## amorphous InGaZnO4 of low density (5.24 g/cm³), O atom (neighbours Ga at 1.81 Å (which has 4 O), Ga at 1.87 Å (4 O), In at 2.23 Å (6 O)), defect-free, quenched sample 3, 1 eV broadening, energy scale calibrated to ZnO's measured peak
LAK with a full core hole on r2SCAN geometries results
remark: such values missed their lab check; a learned potential made the glass
oxygen K-edge XAS onset (0.25 Mb cross-section threshold): 532.22 eV
centroid energy of the O K-edge absorption spectrum between 528 and 548 eV: 538.46 eV
O K-edge XANES peak energy (peak 1 of 2): 536.2 eV
E_peak (O K-edge XAS, 2nd of 2 peaks): 546.0 eV